DFT results

compound & system & theory & remark & result \\
\hline
coherent Rh(111)/Ru(0001) interface doped with H & one impurity atom per 0.75 nm², near-coincidence match of 1:1 surface cells, in-plane rotation 0°, misfit accommodated by straining the ruthenium -0.6% and -0.6% & DFT (PBEsol) & the same calculation in r2SCAN missed its lab check; an idealized interface, with no sites tried inside the Ru; the conductor would break within itself first & Rice-Wang change in the work of separation per solute atom (negative if embrittling) (solute on the Rh fracture surface) -0.77 eV \\
amorphous HfO$_{2}$ with 6.7×10¹⁴ OH/cm² & reaction O-[C6H11]* + MoCl5 → O-MoCl4* + [C6H11]Cl at a full inhibitor layer of 3-hexyne (bound by hexyne + H* → C6H11*; 2.5 per nm²), less one molecule per cell,, surface cell area 1.19 nm², p = 10 Pa & transition-state theory on HSE06-D3(BJ)//r2SCAN+rVV10 & not checked against measurements; one patch of a glass that a learned potential made; with estimated vibrations & log10 of the rate constant of the reaction from the adsorbed state in s⁻¹ (400 °C) -6.2 \\
Al(CH$_{3}$CH(CH$_{2}$)CH$_{3}$)2(N,N'-dimethylacetamidinate) adsorbed on Al$_{3}$Sc(111) with mixed Al–Sc termination & Me-amd: N,N'-dimethylacetamidinate & r2SCAN+rVV10//rev-vdW-DF2 & the same calculation in rev-vdW-DF2 missed its lab check on binding energies & harmonic free energy of adsorption at 10 Pa (200 °C) 0.09 eV; harmonic free energy of adsorption at 10 Pa (300 °C) 0.44 eV; harmonic free energy of adsorption at 10 Pa (400 °C) 0.78 eV \\
slab model of the tetragonal Hf$_{0.5}$Zr$_{0.5}$O$_{2}$ (112) surface (P42/nmc, free-standing, 8 cation layers) & indices defined for lattice constants 3.6, 3.6, 5.2 Å, hafnium and zirconium occupying alternate planes, double-sided adsorption with 4 H$_{2}$O per side in a 37 Å² cell & r2SCAN+rVV10 & not checked against measurements; it may have no barrier to the lower form; only metastable & mean bond length of H2O bound to 1 cation (at the surface) 2.39 Å; mean Bader charge of H2O bound to 1 cation (at the surface) -0.03 e \\
a-SiO$_{2}$ with OH coverage of 4.1 nm⁻² & C atom (in C7H18NSi, which has no bond to the surface; bonded to 2 H and 2 C; one of 2 alike) of reacted trimethyl(pyrrolidino)silane (turned into C7H18NSi (with H from the slab, with no bond to the surface)), adsorption density 0.69 nm⁻² & r2SCAN on r2SCAN+rVV10 geometries & one small patch, and a learned potential made the glass; the surface is metastable, as it has a lower form; other products may be lower & Bader charge of C (ground state) 0.03 e; Bader charge of C (with the core hole, counting its charge) -1.07 e; adsorbate's gain of Bader electrons with the core hole (which overstates the charge transfer) 0.06 \\
α-PbO$_{2}$-type (TiO$_{2}$)_16 cell with Ba occupying 1 and Ta occupying 2 of the Ti positions & space group C2, fully optimized lattice, most stable atomic arrangement found & r2SCAN+rVV10 & not checked against measurements; the α-PbO2-type cell is partly reconstructed; the α-PbO2-type cell's phonons weren't tested & mean bond length of Ba 2.511 Å; effective coordination number of Ba 7.2; mean bond length of Ti 1.940 Å; effective coordination number of Ti 5.4; mean bond length of Ta 2.025 Å; effective coordination number of Ta 6.1 \\
c-Si & $\mathrm{Y_{i}}$, charge +2, spin 1/2, about C3v symmetry, nucleus: Si with 4 Si at 2.35 to 2.36 Å, 4.55 Å from the atom with the most spin, mean of 3 alike & HSE06 hybrid DFT & the isotropic part lacks core polarization & principal ²⁹Si hyperfine value (smallest in size) -20.7 MHz; principal ²⁹Si hyperfine value (middle in size) -20.9 MHz; principal ²⁹Si hyperfine value (largest in size) -21.8 MHz \\
reaction Ru(cyclo[C(CHCH3)CHCHCHCH])(dmpd)* → Ru(dmpd)* + cyclo[C(CHCH3)CHCHCHCH]* on Ru(0001) & dmpd: 2,4-dimethylpentadienyl & r2SCAN+rVV10//rev-vdW-DF2 & this method puts whole depositions too far uphill & reaction energy (each species adsorbed separately) -0.40 eV \\